DFT results

Compound  Symmetry  Method  Elastic constant C44 [GPa]  Poisson's ratio (Voigt–Reuss–Hill average)  Isotropic aggregate VP [km/s]  Transverse sound velocity vt of the polycrystalline aggregate [km/s]  θD from elastic constants [K]
CdRu2Sc3  P4/mmm, No. 123  PET-OMAD-S (machine-learned potential)  49.47  0.295  4.955  2.670  341.3